First-principles data

Crystal; Symmetry; System; Method; Remark; Result
monoclinic Ca3La3Rh3Pd2Pt; C2; -; PET-OMat-S (machine-learned potential); -; "transverse wave speed cT in a polycrystalline solid 1.814 km s⁻¹; Debye temperature from elastic wave velocities 210.5 K"
In4AlAsSb4; R3m; -; SOGGA; -; ΔEf -0.03 eV/atom
orthorhombic distrontium cuprate; Immm; +2% uniaxial strain along [001]; DFT (r2SCAN); -; lowest optical phonon frequency at Γ (imaginary shown as negative) 116.4 cm⁻¹
tetragonal CsKNaLuF6; I-4; -; r2SCAN+SOC; doubtful: the cell and its end members may not have kept one structure; energy of mixing ΔE_mix (reference states: K2NaLuF6 and Cs2NaLuF6, both in space group I4/m) 11.37 meV per atom
monoclinic TaW2Ru; C2/m; -; hybrid DFT (HSE06); -; calculated bandgap energy 0.00 eV
Ir2InPb; P4/mmm; on the lattice of Ir2InGa; AM05; -; density of states within about 0.2 eV of the Fermi energy 0.325 states/eV per atom
CsAuMnTe2; Cmme; -; DFT (PBEsol); "not the ground state; without LO-TO splitting"; highest optical phonon frequency at Γ 207 cm⁻¹
BaPdLiIn; R3m; -; PET-MAD-S 1.6 (machine-learned potential); -; "Voigt–Reuss–Hill shear modulus 12.34 GPa; VRH Young's modulus 33.23 GPa; elastic stiffness c11 57.55 GPa; elastic stiffness c12 27.44 GPa; elastic stiffness c13 24.00 GPa; elastic stiffness c33 59.90 GPa"
orthorhombic MnWB4; Immm; -; PET-OMat-S (machine-learned potential); -; ΔEf -0.21 eV/atom
ScLiS2; R3m; -; DFT (PBEsol); -; static k value 14.9
tetragonal CsRbK2S2; P4mm; -; DFT (PBEsol); without LO-TO splitting; highest optical phonon frequency at Γ 193 cm⁻¹
orthorhombic Be5STe4; Imm2; -; PET-OMAD-S (machine-learned potential); -; ΔEf -0.46 eV/atom
WMnMoAl; F-43m; on the lattice of WMnFeAl; DFT (r2SCAN); -; total magnetic moment per atom 0.49 μB per atom
tetragonal Rb2KIrCl6; I4/m; -; DFT (r2SCAN); without LO-TO splitting; highest optical phonon frequency at Γ 334 cm⁻¹
hexagonal KTaSe2; P-6m2; -; PET-OMat-S+D3(BJ) (machine-learned potential); -; "lowest optical phonon frequency at Γ (imaginary shown as negative) 110.2 cm⁻¹; average κL at room temperature 6.194 W m-1 K-1; phonon thermal conductivity κph in the plane normal to c at room temperature 7.278 W m-1 K-1; lattice thermal conductivity parallel to c (300 K) 4.028 W m-1 K-1; mean phonon thermal conductivity κph at room temperature, excluding phonon-isotope scattering 6.308 W m-1 K-1"
GaAl2PAs2; I-4m2; -; PET-OMat-S (machine-learned potential); -; compression modulus 69 GPa